Computed values

[DD-PBE0] single F-for-O substitution in amorphous-phase In₂O₃, on a fourfold-coordinated O site with In neighbors at 2.06, 2.13, 2.21 and 2.44 Å in the defect-free host (remark: a learned potential made the glass; not checked against measurements; one site in one model; the ion has left its site, so it's more like an interstitial near a neutral vacancy; includes a lasting rearrangement of the glass): (+1/−1) charge transition level below the CBM = -1.08 eV